Simulation summary

r²SCAN run on ordered Mg₀.₈Cd₀.₂Se in Cmc2₁, #36 finished: density = 3.76 g/cm³, cohesive energy = 3.39 eV/atom
r2SCAN+rVV10 run on Pd₇Se₂ in P2₁/c, #14 finished: density = 10.70 g/cm³, energy above competing phases = 13 meV/atom, cohesive energy = 4.24 eV/atom, states at Fermi level = 0.46 per eV per atom
r2SCAN+rVV10 run on GeSiTe₃ in P2₁/c, #14 finished: density = 4.98 g/cm³, energy above competing phases = 60 meV/atom, cohesive energy = 3.28 eV/atom
r²SCAN run on Na₂HfWO₆ in R-3, #148 finished: density = 7.00 g/cm³, energy above competing phases = 34 meV/atom, cohesive energy = 6.10 eV/atom
r²SCAN run on Sc6Pt5Ag in Immm finished: density = 10.40 g/cm³, energy above competing phases = 9 meV/atom, cohesive energy = 5.77 eV/atom, states at Fermi level = 0.64 per eV per atom
optB86b-vdW run on MgPd₂In₂ in P-3m1, #164 finished: density = 7.99 g/cm³, energy above competing phases = -4 meV/atom, states at Fermi level = 0.35 per eV per atom
r2SCAN+rVV10 run on Rh3Pb2S2 in C2/m finished: density = 9.57 g/cm³, energy above competing phases = 43 meV/atom, cohesive energy = 4.66 eV/atom, states at Fermi level = 0.39 per eV per atom [experiment: Rh3Pb2S2 (rhombohedral, R-3m): density 10.08 g/cm³ (calculated from X-ray cell)]
r²SCAN run on Co₅Ru₃ in Cmmm, #65 finished: density = 10.16 g/cm³, energy above competing phases = 210 meV/atom, cohesive energy = 5.11 eV/atom, states at Fermi level = 1.03 per eV per atom
r²SCAN run on Cd₃MnTe₄ in I-42m, #121 finished: density = 5.46 g/cm³, energy above competing phases = 8 meV/atom, cohesive energy = 2.51 eV/atom
r²SCAN run on Mg₂Zr in C2/m, #12 finished: density = 3.47 g/cm³, energy above competing phases = 23 meV/atom, cohesive energy = 3.03 eV/atom, states at Fermi level = 0.64 per eV per atom
r²SCAN run on LiVN₂ in Pna2₁, #33 finished: density = 3.19 g/cm³, energy above competing phases = -1 meV/atom, cohesive energy = 4.97 eV/atom
r²SCAN run on MgNi₄Al₃ in R-3m, #166 finished: density = 5.81 g/cm³, energy above competing phases = 12 meV/atom, cohesive energy = 4.43 eV/atom, states at Fermi level = 0.45 per eV per atom
r2SCAN+rVV10 run on Rb₂Sn₂O₃ in R-3m, #166 finished: density = 4.78 g/cm³, energy above competing phases = -53 meV/atom, cohesive energy = 4.07 eV/atom
r²SCAN run on trinickel diarsenide (Ni₃As₂) in P-4m2, #115 finished: density = 7.91 g/cm³, energy above competing phases = 135 meV/atom, cohesive energy = 4.10 eV/atom, states at Fermi level = 0.78 per eV per atom [experiment: Ni3As2 (tetragonal): density 7.86 g/cm³ (273 K)]
r2SCAN+rVV10 run on ordered In₀.₅Al₀.₅O in Pna2₁, #33 finished: density = 4.55 g/cm³, energy above competing phases = 209 meV/atom, cohesive energy = 5.32 eV/atom
r²SCAN run on La3Bi2Se in P-3m1 finished: density = 7.44 g/cm³, energy above competing phases = 17 meV/atom, cohesive energy = 4.76 eV/atom, states at Fermi level = 0.36 per eV per atom
r2SCAN+rVV10 run on AgHg2InTe4 in I-42m finished: density = 6.89 g/cm³, energy above competing phases = 0 meV/atom, cohesive energy = 2.39 eV/atom
r2SCAN+rVV10 run on Bi₈Se₇ in P-3m1, #164 finished: density = 8.12 g/cm³, energy above competing phases = 6 meV/atom, cohesive energy = 2.95 eV/atom, states at Fermi level = 0.06 per eV per atom
r²SCAN run on La2S3 in Pnma finished: density = 4.92 g/cm³, energy above competing phases = -63 meV/atom, cohesive energy = 5.85 eV/atom [experiment: density 4.9 g/cm³ (α, pycnometry); La2S3 (phase not stated): cohesive energy 683.6 kcal/mol, or 5.9288 eV per atom]
r²SCAN run on ThCr₂Si₂ in I4/mmm, #139 finished: density = 7.25 g/cm³, energy above competing phases = -164 meV/atom, cohesive energy = 5.02 eV/atom, states at Fermi level = 0.33 per eV per atom [experiment: density 7.53 g/cm³ (ThCr2Si2 type, X-ray density, X-ray diffraction)]
r²SCAN run on GaTi8N4 in I4/m finished: density = 5.20 g/cm³, energy above competing phases = 49 meV/atom, cohesive energy = 5.96 eV/atom, states at Fermi level = 0.51 per eV per atom
optB86b-vdW run on C40 tantalum digermanide finished: density = 11.21 g/cm³, energy above competing phases = -35 meV/atom, states at Fermi level = 0.41 per eV per atom [experiment: density 11.28 g/cm³ (CrSi2 type, pycnometric)]
r2SCAN+rVV10 run on Rb2HgSnTe4 in I-42m finished: density = 5.80 g/cm³, energy above competing phases = -28 meV/atom, cohesive energy = 2.69 eV/atom
vdW-DF3-opt2 run on Ca₂Zn in I4/mmm, #139 finished: density = 2.77 g/cm³, energy above competing phases = -8 meV/atom, states at Fermi level = 0.86 per eV per atom